First-principles data

| compound | case | method | remark | defect transition level (+2/0) above EV of ZnO [eV] | defect transition level (+1/0) above EV of ZnO [eV] |
|---|---|---|---|---|---|
| a Zn vacancy with added 2 H near the interface of amorphous Al2O3 on ZnO(11-20) | 2.3 Å into the ZnO from interface 1 | r²SCAN | one site in one model; one charge is only metastable; the same calculation in HSE06 missed its lab check | -0.18 | -0.44 |